Calculated properties

According to r2SCAN meta-GGA, Nb2V4W5 (No. 2) has a heat of formation of -0.03 eV/atom.